An O atom (bonded to 4 In; 3.95 Å from the defect) at an O vacancy holding one H (charge +1; as H on metal; the missing O was bonded to 1 In, 1 Ga and 2 Zn; nearest metals Ga at 1.7 Å, Zn at 2.1 Å, In at 2.5 Å, Zn at 2.8 Å and Zn at 3.5 Å) in amorphous In-Ga-Zn-O (In:Ga:Zn = 4:2:3) was studied in DFT-r2SCAN (remark: such values missed their lab check; a learned potential made the glass), where its oxygen-17 quadrupolar coupling C_Q equals 2.28 MHz and its quadrupolar asymmetry parameter ηQ equals 0.31.
Within DFT-HSE06, a substitutional Hg impurity at the Si site in 4H-SiC (Si(h) site, total magnetization 3 μ_B (q = +1) and 2 μ_B (q = 0)) (remark: such values missed their lab check) is found to have an emission FWHM at 0 K for electron capture in charge state +1 of 0.31 eV.